Computed values

compound  symmetry  system  theory  remark  cell volume per atom [A^3/atom]
Ru2VO6  P42/mnm  -  PET-OMat-S (machine-learned potential)  doubtful: it relaxed to a cell whose proportions differ from the given one's by over 8%  10.6
KH₂PO₃Se  Cm  -  DFT (PBEsol)  -  14.7
Y5S6  C2/m  -  PET-OMat-S (machine-learned potential)  -  22.9
Nb2W5  R-3m  +2% biaxial strain in the (11-20) plane  r2SCAN meta-GGA  -  16.8
YAg₂Ga₂  I4/mmm  external pressure of 7.5 GPa  r2SCAN meta-GGA  -  18.2
Ti2N2O  P-3m1  -  DFT (PBEsol)  -  9.8
Pd₅SnPb  P4/mmm  -  r2SCAN meta-GGA  -  17.9
InGa2BP4  R3m  -  optB88-vdW  -  19.8